Formula; Space group; System; Theory; Remark; Result
baddeleyite (ZrO2); -; complex of Ge replacing Zr and an O interstitial (Ge_Zr–O_i), charge +1, spin 1/2, about C1 symmetry, nucleus: O with 3 Zr at 2.05 to 2.15 Å, 2.98 Å from the atom with the most spin; DD-PBE0 on HSE06 geometries; -; "¹⁷O Fermi contact term -6.83 MHz; A_dip(¹⁷O) (A∥ = A_iso + 2A_dip) -6.17 MHz; ¹⁷O C_Q 1.99 MHz; spin-up minus spin-down electron count in the atom's Voronoi cell 0.034 electrons"
planar-constrained hexagonal h-AlN with 16.7% of the cations replaced by Zn and 16.7% by Si; -; on a wurtzite-phase (0001) template at 0% epitaxial strain, single quasirandom Al32Zn8Si8N48 supercell; r²SCAN; not checked against measurements; energy relative to the wurtzite film 511.1 meV per formula unit
amorphous In-Zn oxide (In:Zn = 1:2); -; "O atom (bonded to 2 In and 2 Zn; 3.35 Å from the defect) at an O vacancy (charge 0; the missing O was bonded to 2 In and 1 Zn; nearest metals In at 1.6 Å, Zn at 1.6 Å, In at 2.1 Å, Zn at 2.9 Å and Zn at 3.2 Å)"; LAK on r²SCAN geometries; "such values missed their lab check; a learned potential made the glass"; ¹⁷O C_Q -3.40 MHz
monoclinic HfO2; P21/c, No. 14; vanadium replacing Hf, charge -1, spin 1, about C1 symmetry, nucleus: Hf with 7 O at 2.07 to 2.26 Å, 3.39 Å from the atom with the most spin, mean of 2 alike; DD-PBE0 on HSE06 geometries; "hardly checked against measurements for such a metal; the isotropic part lacks core polarization"; "isotropic hyperfine coupling constant of ¹⁷⁷Hf 3.51 MHz; ¹⁷⁷Hf anisotropic hyperfine parameter b (A∥ = a + 2b) 0.17 MHz"
the aqueous cleavage of the Si-H bond of SiH(SiH3)F-H (a cluster model of silicon) by F⁻; -; 3 further explicit waters, etchant at 1 mol/L, associative path; ωB97M-V/SMD//B3LYP-D4; this method missed its lab check; "ΔG‡(25 °C, largest rise from reactants or any earlier minimum) 92.0 kJ/mol; lg(k/s⁻¹) per bond from Eyring theory at 25 °C and c(etchant) = 1 mol/L -3.3; per-bond log_10(k_TST/L mol⁻¹ s⁻¹) at 25 °C in the dilute limit -3.1"
aqueous reaction HfF3-OSi(OH)3 + HCl (Hf–O cleavage, Hf silicate cluster model); -; 3 additional explicit water molecules, 1 M preassociated etchant, incoming ligand binds to the metal first; B3LYP-D4/C-PCM; "this method missed its lab check; the metal has fewer neighbors than in many solids, so may react far more easily than its film; the metal may hold too few waters; ωB97M-V's barriers on metals are below measured ones; forms with a further bridge, which can be much lower, were left out"; ΔG at 25 °C from the lower to the upper of the two points defining the ωB97M-V barrier 52.5 kJ/mol
amorphous As2Se3 network; -; one Ar atom; PBE0-D3(BJ) on r²SCAN+rVV10 geometries; "not checked against measurements; a learned potential made the glass; in some cells one of the path's saddles is unconfirmed, so the barrier may be too low, or a lower path may be missing, or the top is approximate, as no saddle converged"; "energy barrier for permeation from the gas phase to the highest saddle point on the most favourable path through the glass, median across 5 simulation cells 0.95 eV; median diffusion barrier over 5 cells (highest point on the lowest-barrier path through the glass, relative to the lowest-energy site) 1.01 eV"
bare WC(0001), ending in W; -; ordered monolayer of the carboxylic acid C13H26O2 (R-COOH → RCOO* + ½ H2, R = dodecyl), Γ = 3.9 molecules nm⁻², 2/cell; BEEF-vdW on rev-vdW-DF2 geometries; "not checked against measurements; a carboxylate has bent over, and binds through its carbon too"; reaction energy per molecule relative to the uncoated surface and gas-phase molecules (negative = favorable) -2.19 eV
indium gallium oxide (amorphous, 1 In per 2 Ga); -; "O atom (bonded to 1 In and 2 Ga; 3.14 Å from the defect) at an O vacancy holding one H (charge -1; as H on metal; the missing O was bonded to 1 In and 2 Ga; nearest metals Ga at 1.5 Å, In at 1.6 Å, Ga at 2.3 Å, Ga at 3.3 Å and In at 3.4 Å)"; HSE06 on r²SCAN geometries; "such values missed their lab check; a learned potential made the glass; metals trap two of the electrons, and in HSE06 such forms are almost never as stable as charge +1"; ¹⁷O C_Q 5.82 MHz
rs-Zn0.67Mg0.33O with 16.7 cation% Ca; -; zero stress, one Zn24Mg16Ca8O48 special quasirandom structure (SQS); LDA; not checked against measurements; a lattice parameter 4.289 Å
wurtzite AlN; P63mc; C on N's site next to Zn on Al's site, in its lowest form at each charge; DD-r²SCAN; "the pair may not be bound; not checked against measurements"; "lowest eigenvalue of the elastic dipole tensor in charge state -2, with the Fermi level at the VBM (positive for lattice expansion) -2.6 eV; intermediate principal value of the elastic dipole tensor (positive = expansive) for charge state -2, Fermi level at the VBM 20.9 eV; largest elastic dipole eigenvalue at charge -2, Fermi energy at the valence-band maximum (positive if the lattice expands) 20.9 eV"
AlF3 in amorphous form; -; ligand transfer F* + Hacac → acac* + HF, which hands acac to a top Al atom (originally bonded to 5 F), lateral cell area of 1.39 nm²; transition-state theory on RPBE//r²SCAN+rVV10; "r2SCAN+rVV10 missed its lab check on barriers; a higher saddle may lie on the way; a lower path may exist; one site of one small amorphous model; the barrier may be largely the molecule's release from another site; the products lie above the transition state"; "log10 of the rate constant (s⁻¹) from the adsorbed state at 150 °C -0.8; log10 of the rate constant (s⁻¹) from the adsorbed state at 250 °C 2.0; log10 of the rate constant (s⁻¹) from the adsorbed state at 350 °C 3.8"
initially clean Cu(111) with 1.5 N atoms added per nm²; -; recoil ejection of N from the surface, outward normal impulse on an outermost nitrogen atom bound to the surface via 3 copper neighbors, recoil energy 3.786 eV, one trajectory in a 0.66 nm² simulation cell at 0 K; r²SCAN molecular dynamics; -; "magnetisation integrated within the N's atomic spheres at t = 7.93 fs 0.68 μB; magnetisation integrated within the N's atomic spheres at t = 18.96 fs 1.42 μB; magnetisation integrated within the N's atomic spheres at t = 34.93 fs 1.72 μB; magnetisation integrated within the N's atomic spheres at t = 54.58 fs 1.84 μB; magnetisation integrated within the N's atomic spheres at t = 82.65 fs 1.90 μB"
the gas-phase protolysis AlCl2F + HCl → AlCl3 + HF; -; -; PBE0-D3(BJ)//ωB97X-D3(BJ); -; molar reaction enthalpy Δ_rH at T = 298 K 19.1 kJ/mol
transition state of the gas-phase reaction Ru(cyclo[CHCHCHCHN])(EtCp) + Si(OH)3(Si(OH)3) → Ru(Si(OH)3)(EtCp) + Si(OH)3(cyclo[NCHCHCHCH]); -; "singlet path; second reactant: a molecular model of an oxygen vacancy, which is an Si-Si bond; surface modeled: silica"; ωB97X-D3(BJ); another of the model's groups binds in the highest saddle, which may lie too low; "r(Ru–N) for the bond being broken 2.12 Å; Mayer bond order of the breaking Ru–N bond 0.41; interatomic distance of the Si–Si bond undergoing cleavage 3.01 Å; Mayer bond order (MBO) of the Si–Si bond being broken 0.22; bond-forming Ru···Si distance 2.24 Å; Mayer bond order of the incipient Ru···Si bond 0.88"
excess chlorine atom in a-Mo2C; -; in one cell, at the highest saddle of the easiest endless path, with nearby atoms Mo 2.34, Mo 2.39, Mo 2.39, Mo 2.53, C 2.64, Mo 2.87 Å away, without zero-point energy; RPBE on rescaled r²SCAN geometries; "not checked against measurements; an unconverged hop may be higher; for H in metallic glasses such barriers are mostly above the measured ones; a learned potential made the glass"; permeation activation energy E_P per atom with respect to Cl2 gas 4.29 eV
N2H4* → NH2NH* + H* step on ruthenium(0001) carrying 3.1 preadsorbed N,N'-dimethylacetamidinate (Me-amd) ligands per nm²; -; 1.59 nm² cell, Me-amd: N,N'-dimethylacetamidinate; r²SCAN+rVV10//rev-vdW-DF2; not checked against measurements; Δ_rE for separately adsorbed species -0.91 eV
β-Ga2O3; C2/m; S on O's site next to a vacancy of Ga, on the Ga site with 4 O neighbours at a mean 1.84 Å and the O site with 3 Ga neighbours at a mean 1.91 Å, net spin 1 μB at charge -2 and 0 μB at charge -3; HSE06; "one charge is never the lowest (negative U); such barriers missed their lab check, and real ones can be far lower"; "E_b,n (classical, CC diagram, q = -2 before capture) 0.02 eV; Marcus barrier for conduction-band electron capture by the -2 charge state 0.02 eV"
aqueous-phase Si–O bond cleavage of Si(NH2)(OH)2–OSiH3 (silicon oxynitride cluster) by OH⁻ in the presence of N(CH3)4⁺; -; reactants plus 3 explicit H2O, preformed etchant complex conc. 1 M, associative mechanism; B3LYP-D4/C-PCM; this method missed its lab check; ΔG at 25 °C from the lower to the upper of the two points defining the ωB97M-V barrier 65.2 kJ/mol
an extra Rh atom in amorphous GeSe2; -; Fermi level at mid-gap; r²SCAN+rVV10 on r²SCAN geometries; "not checked against measurements; a learned potential made the glass; the guest binds to a flaw of the glass in some cells; an electronic state is unsure"; charge state with the lowest formation energy 0.00 e
Si(100)-p(2×2) (clean, buckled dimers); -; "band of the Si-N stretch of N bonded to two C and Si (mixed with the N-C stretch of CH3 bonded to N; one mode per cell) at the reacting site after the step Hf(NEtMe)4 → Hf(NEtMe)3* + NEtMe*, lateral cell size 1.2 nm²"; r²SCAN+rVV10; the product may have lower forms; "wave number (harmonic) 671 1/cm; harmonic frequency with H replaced by D 612 1/cm"
amorphous In2O3; -; "O atom (bonded to 3 In; to 4 In without the defect; 2.56 Å from the defect) at an O vacancy holding one H (charge +1; as H on metal; the missing O was bonded to 4 In; nearest metals In at 2.0 Å, In at 2.1 Å, In at 2.2 Å, In at 2.9 Å and In at 3.5 Å)"; r²SCAN; "such values missed their lab check; a learned potential made the glass"; "¹⁷O C_Q 4.44 MHz; asymmetry parameter η of the electric field gradient tensor 0.44"
cubic Sc2O3; -; Y replacing Sc (YSc), at the 24d position, 6 × O at ⟨d⟩ = 2.12 Å; HSE06; a further charge may be stable; sole stable charge state 0.00 e
gaseous SnMe(NMe2)2; -; name: bis(dimethylamido)(methyl)tin; binary-encounter-Bethe (BEB) theory on G0W0 levels//ωB97X-D3(BJ); not checked against measurements; "electron-impact total ionization cross section (TICS) at 50 eV 24.7 Å²; electron-impact total ionization cross section (TICS) at 70 eV 25.7 Å²; electron-impact total ionization cross section (TICS) at 100 eV 24.6 Å²; electron-impact total ionization cross section (TICS) at 200 eV 19.1 Å²; electron-impact total ionization cross section (TICS) at 500 eV 11.0 Å²; electron-impact total ionization cross section (TICS) at 1000 eV 6.60 Å²"
MFM capacitor at V = 0 (film: Pca21 Hf0.5Zr0.5O2 (001), both electrodes: TaN (111) with Ta termination); -; 8 cation planes thick, ordered alloy, rock-salt TaN strained to fit the film, abrupt single-domain model, polarization counted from cubic fluorite, with 1/2 H added for each outermost cation at its top interface; r²SCAN+rVV10; "not checked against measurements; an electrode reconstructed"; "average electron barrier of the two contacts, poled up minus poled down -0.38 eV; energy difference between polarization states (up minus down) -0.26 J/m2; top-electrode bias that makes the up and down polarization states degenerate, to first order 0.22 V"
amorphous In-Ga-Zn oxide (In:Ga:Zn = 4:1:1); -; "In atom (bonded to 6 O; to 5 O without the defect; 2.53 Å from the defect) at interstitial H (charge -1; as a hydroxyl; nearest metals In at 2.5 Å, In at 2.7 Å, In at 2.8 Å, In at 3.2 Å and In at 3.3 Å)"; LAK on r²SCAN geometries; "such values missed their lab check, which had only other elements; a learned potential made the glass; metals trap two of the electrons, and in HSE06 such forms are almost never as stable as charge +1; includes a lasting rearrangement of the glass"; quadrupole coupling constant C_Q of ¹¹⁵In -184 MHz
near-interface V_C at Al2O3/4H-SiC(0001); -; 1.4 Å from the Al2O3/4H-SiC(0001) interface (Si face, interface 1), on the SiC side, site bonded to 4 Si; HISS; "one site in one model; the defect moves or rebonds away from this site; the same calculation in HSE06 missed its lab check"; +2/0 CTL referenced to the 4H-SiC VBM 2.43 eV
cassiterite (SnO2); -; Hg replacing Sn (HgSn), charge +1, spin 1/2, about C2h symmetry, nucleus: Hg with 6 O at 2.04 to 2.21 Å, part of the defect, 2.21 Å from the atom with the most spin; DD-PBE0 on HSE06 geometries; the isotropic part lacks core polarization; "¹⁹⁹Hg isotropic hyperfine coupling constant A_iso -1114 MHz; anisotropic ¹⁹⁹Hg hyperfine constant b (A∥ = a + 2b) 93.8 MHz"
BaTiO3 perovskite, Ba site shared with 1 La and 1 K per 8 formula units; -; stress-free monoclinic cell (Cm), most stable ordering examined, a ≤ b ≤ c in pseudocubic notation, constant-strain values for one domain at 0 K; LDA; "the same calculation in r2SCAN+rVV10 missed its lab check; functionals disagree over twofold along one direction; the cell is polar, so this may be a frozen ferroelectric's response"; "lowest principal static k-value 86.6; intermediate principal value of the static permittivity tensor 185; static dielectric constant ε_s (largest principal component) 209"
reaction C6H6* → cyclo[CCHCHCHCHCH]* + H* on Mo/Si-terminated tetragonal MoSi2(110); -; -; harmonic transition-state theory on rev-vdW-DF2; this method missed its lab check on barriers; "lg(k_fwd/s⁻¹) at 200 °C 6.0; lg(k_fwd/s⁻¹) at 300 °C 7.0; lg(k_fwd/s⁻¹) at 400 °C 7.6; log10 of the site-normalized backward rate constant in s⁻¹ at unit coverages, 300 °C 7.1; reactive sticking coefficient at 300 °C (log10) -2.1"
adlayer of vtms on Al/Cu-terminated θ-CuAl2(101); -; 1.88 nm² cell, vtms: vinyltrimethylsilane, SiC5H12; rev-vdW-DF2; not checked against measurements; "integral adsorption energy per adsorbate at 0.5 nm⁻² (negative if bound) -0.87 eV; integral adsorption energy per adsorbate at 1.1 nm⁻² (negative if bound) -0.86 eV; integral adsorption energy per adsorbate at 1.6 nm⁻² (negative if bound) -0.87 eV; integral adsorption energy per adsorbate at 2.1 nm⁻² (negative if bound) -0.91 eV; integral adsorption energy per adsorbate at 2.7 nm⁻² (negative if bound) -0.81 eV"
Si28B6P4O75 glass (a borophosphosilicate with Si, B and P in the atomic proportions 14:3:2); -; reaction B-O + CH3OH → B-OCH3 + H-O of one molecule with one B-O bond, reacted state of one typical bond of 1.35 Å, first shell of 3 O around the attacked B and 1 B + 1 Si around the departing O, whose bond angle is 149°; r²SCAN+rVV10; "the glass is a bond-switching model; the attacked bond doesn't fully break"; "distance of the departing oxygen atom from the attacked boron atom 1.64 Å; internuclear distance r between the attacked boron and the oxygen of the attacking molecule 1.42 Å; distance between the O of the molecule and the transferred H 3.29 Å; leaving O–transferred H separation 1.01 Å"